Compound  Symmetry  System  Functional  Remark  Theoretical energy gap [eV]  lab value
Mg2SnCdSe4  C2/m  -  HSE06  -  0.80  -
MnRu5Si4  P4/mmm, no. 123  -  PBEsol+DMFT  not the ground state  0.00  -
Ir4Al5  P-1, no. 2  -  LDA  -  0.00  -
Pb2Se3  C2/c  -  HSE06  -  0.88  -
Co2NiCu2  C2/m, no. 12  uniaxial [010] strain of -1%  PBEsol+DMFT  -  0.00  -
FeSi2  P6/mmm  -  HISS  -  0.00  FeSi2 (β, Cmce): band gap 0.85 eV (direct)
EuIn2  Imma, no. 74  in the EuCd2 lattice  N12  -  0.00  -
Cd3SbBr3  Pm-3m, no. 221  -  optB88-vdW  -  0.00  -
AgNaIn2Te4  I-42m  -  evGW@r2SCAN  -  1.26  -
Kr  Fm-3m  -  HSE06+D3  -  8.65  Kr (solid): band gap 11.6 eV (ionization to conduction band bottom)
PbSiCl6  Fm-3m, no. 225  -  LDA  -  1.40  -
V2WSi6  C222, no. 21  uniaxial [001] strain of -2%  LDA  -  0.00  -
Cl  P21/c  -  GW (G0W0 from HSE06)  -  5.41  -
ZrScAg8  C2/m, no. 12  -  r²SCAN  -  0.00  -
BaPb2  P-3m1, no. 164  -  PBEsol  -  0.00  -
TcPt3O6  Cmmm, no. 65  biaxial ε∥ = -3%, (010) plane  vdW-DF3-opt1  -  0.00  -